Computed values

## lithium hexafluoromanganate(IV) [P3̄m1]
r2SCAN+U results
energy above the hull (EAH): 32 meV atom⁻¹
ρ: 3.36 g cm⁻³